Computed values

Fe8Co in I4/mmm by WC → DOS near E_F (about ±0.4 eV) 0.859 states/eV per atom, spin polarisation near the Fermi level 14.32 %, max. atomic spin moment m_s 2.444 μB
A15 tungsten, substitutional Pt impurity (12-fold site), 1 out of 32 by rVV10 → DOS near E_F (about ±0.4 eV) 0.516 states/eV per atom